H_i defect in amorphous In-Ga-Mg oxide, cation ratio In:Ga:Mg = 1:1:1, 154-atom supercell, sample 4
functional: HSE06 (relaxed in HSE06) + transition-state theory with r2SCAN prefactors
remark: a learned potential made the glass; the activation energy is too high, to judge by measurements on In-Ga-Zn oxides
activation energy for defect diffusion (charge +1, 100–400 °C): 1.43 eV
log10 of the pre-exponential factor of the diffusion coefficient in cm²/s, q = +1, from 100 to 400 °C: -0.5

H at an interstitial site in amorphous In-Hf oxide (In:Hf = 5:1 at. ratio), 155-atom supercell, sample 2
functional: HISS + transition-state theory with r2SCAN prefactors
remark: a learned potential made the glass; the activation energy is too high, to judge by measurements on In-Ga-Zn oxides
activation energy for defect diffusion (charge +1, 100–400 °C): 1.30 eV
log10 of the pre-exponential factor of the diffusion coefficient in cm²/s, q = +1, from 100 to 400 °C: -0.7

H at an interstitial site in amorphous In-Zn oxide (In:Zn = 1:2 at. ratio), 156-atom supercell, sample 7
functional: HISS + transition-state theory with r2SCAN prefactors
remark: a learned potential made the glass; the activation energy is too high, to judge by measurements; corrected for the glass's own relaxation
activation energy for defect diffusion (charge +1, 100–400 °C): 0.99 eV
log10 of the pre-exponential factor of the diffusion coefficient in cm²/s, q = +1, from 100 to 400 °C: -1.8

H at an interstitial site in amorphous In-Sn oxide (In:Sn = 5:1 at. ratio), 155-atom supercell, sample 3
functional: HSE06 (relaxed in HSE06) + transition-state theory with r2SCAN prefactors
remark: a learned potential made the glass; the activation energy is too high, to judge by measurements on In-Ga-Zn oxides
activation energy for defect diffusion (charge +1, 100–400 °C): 1.36 eV
log10 of the pre-exponential factor of the diffusion coefficient in cm²/s, q = +1, from 100 to 400 °C: -0.6

interstitial H in amorphous In-Ga oxide (In:Ga = 1:5), 180-atom sample no. 3
functional: HISS + transition-state theory with r2SCAN prefactors
remark: a learned potential made the glass; the activation energy is too high, to judge by measurements
activation energy for defect diffusion (charge +1, 100–400 °C): 1.59 eV
log10 of the pre-exponential factor of the diffusion coefficient in cm²/s, q = +1, from 100 to 400 °C: -1.2

interstitial H in amorphous In-W oxide (In:W = 14:1), 156-atom sample no. 3
functional: r2SCAN + transition-state theory
remark: a learned potential made the glass; the activation energy is too high, to judge by measurements on In-Ga-Zn oxides
activation energy for defect diffusion (charge +1, 100–400 °C): 1.18 eV
log10 of the pre-exponential factor of the diffusion coefficient in cm²/s, q = +1, from 100 to 400 °C: -2.2

H_i defect in amorphous In-W-Zn oxide, cation ratio In:W:Zn = 3:1:2, 155-atom supercell, sample 1
functional: DD-PBE0 + transition-state theory with r2SCAN prefactors
remark: a learned potential made the glass; the activation energy is too high, to judge by measurements on In-Ga-Zn oxides
activation energy for defect diffusion (charge +1, 100–400 °C): 1.01 eV
log10 of the pre-exponential factor of the diffusion coefficient in cm²/s, q = +1, from 100 to 400 °C: -2.0

H_i defect in amorphous In-Ga-Zn oxide, cation ratio In:Ga:Zn = 2:2:1, 168-atom supercell, sample 6
functional: DD-PBE0 + transition-state theory with r2SCAN prefactors
remark: a learned potential made the glass; the activation energy is too high, to judge by measurements; corrected for the glass's own relaxation
activation energy for defect diffusion (charge +1, 100–400 °C): 1.11 eV
log10 of the pre-exponential factor of the diffusion coefficient in cm²/s, q = +1, from 100 to 400 °C: -1.7